DFT results

With r²SCAN molecular dynamics, we obtain for a recoiling Ga atom in InGaAs2 (CuAu-ordered zinc blende structure, bonded to 4 As, 144-atom cell at 0 K, kicked along [-0.61 -1 0.69], 12° from pointing at a bonded neighbour, on a line that passes 0.5 Å from the As atom 2.4 Å ahead, one trajectory after a recoil of 15.7 eV) a PKA displacement magnitude Δr(t = 650.39 fs) of 1.05 angstrom and a PKA displacement magnitude Δr(t = 980.39 fs) of 0.57 angstrom.

Calculations on the Si knock-on in SiO2 (α-quartz type, PKA coordinated by 4 O, 180-atom supercell, 0 K, recoil direction [-0.41 0.18 0.24 -1], 51° from the direction to a bonded neighbor, impact parameter 1.2 Å with the O atom 1.1 Å ahead, PKA energy 32.6 eV, single trajectory) with r²SCAN molecular dynamics yield a PKA displacement magnitude Δr(t = 3.76 fs) of 0.55 angstrom, a PKA displacement magnitude Δr(t = 5.31 fs) of 0.75 angstrom, a PKA displacement magnitude Δr(t = 7.77 fs) of 1.06 angstrom, a PKA displacement magnitude Δr(t = 11.35 fs) of 1.48 angstrom, a PKA displacement magnitude Δr(t = 16.16 fs) of 1.99 angstrom and a PKA displacement magnitude Δr(t = 25.31 fs) of 2.74 angstrom.

Calculations on the W knock-on in WSe2 (2H polytype, 6-fold Se-coordinated, 150-atom supercell at 0 K, r2SCAN+rVV10 lattice constants, recoil along [-1 0.5 0.5 0.29], 24° from the nearest bond direction, impact parameter 1.0 Å to the Se atom 2.3 Å ahead, single trajectory at a 35.7 eV recoil) with r²SCAN molecular dynamics yield a PKA displacement magnitude Δr(t = 95.71 fs) of 3.13 angstrom, a PKA displacement magnitude Δr(t = 144.13 fs) of 3.94 angstrom, a PKA displacement magnitude Δr(t = 210.34 fs) of 4.49 angstrom, a PKA displacement magnitude Δr(t = 314.38 fs) of 5.03 angstrom, a PKA displacement magnitude Δr(t = 471.88 fs) of 5.82 angstrom and a PKA displacement magnitude Δr(t = 704.38 fs) of 5.68 angstrom.